Simulation summary

[rSCAN] TaPtS2Te2 [P2/m]: DOS near EF (about ±0.2 eV) = 0.601 states/eV per atom